Calculated properties

We ran r²SCAN on the aluminum–nitrogen complex (Al_Zr–N_O) in ordered Hf0.5Zr0.5O2 (No. 7) (polar orthorhombic phase, Hf and Zr in alternate (001) planes, charge +3, at a 3-fold site of O, C1 symmetry, local vibrational mode: the highest of 2) (remark: its lab check passed, but had no case like this) and found that its isotope shift of the harmonic wavenumber (¹⁵N in place of ¹⁴N at the defect's N) is -22.7 cm-1.
We ran r²SCAN on the silicon–yttrium complex (Si_Hf–Y_Hf) in HfO2 (No. 29) (charge -1, C1 symmetry, local vibrational mode: the highest of 3, mainly a stretch of O-Si) (remark: its lab check passed, but had no case like this) and found that its isotope shift of the harmonic wavenumber (³⁰Si in place of ²⁸Si at the defect's Si) is -3.0 cm-1.
When the boron–vacancy complex (B_Ga–V_Ga) in wurtzite GaN (No. 186) (charge 0, C1 symmetry, local vibrational mode: the highest of 6) is calculated with r²SCAN (remark: the ground state's spin is unsure), the isotope shift of the harmonic wavenumber (¹⁰B in place of ¹¹B at the defect's B) is 20.9 cm-1 and the isotope shift of the harmonic wavenumber (¹⁵N in place of ¹⁴N at an N 1.59 Å from the defect's B) is -4.7 cm-1.